Computed values

## LaAsSe3 (space group Pnma)
r2SCAN results
theoretical least direct gap: 0.77 eV

## Be2 F8 Pu1 Tl1 (space group P-1)
r²SCAN+U results
theoretical least direct gap: 2.12 eV
theoretical band gap with spin-orbit coupling: 1.93 eV

## Cl8 Cs6 Ra1 (space group Fm-3m)
HSE06 results
theoretical least direct gap: 6.22 eV
theoretical band gap with spin-orbit coupling: 6.16 eV
theoretical least direct gap with spin-orbit coupling: 6.16 eV

## Eu1 F4 Li1 (space group I41/a)
r2SCAN results
theoretical least direct gap: 1.07 eV

## Sr2PdNpO6 (space group C2/m)
r2SCAN results
theoretical least direct gap: 1.18 eV
theoretical band gap with spin-orbit coupling: 1.17 eV

## Ca2[B3O4(OH)4]Cl (space group P21/c)
HSE06 results
theoretical least direct gap: 7.36 eV
theoretical band gap with spin-orbit coupling: 7.31 eV

## Cr1 O6 P2 (space group C2/c)
HSE06 results
theoretical least direct gap: 4.22 eV

## Ba3 Nb1 O6 (space group P1)
HSE06 results
theoretical least direct gap: 2.42 eV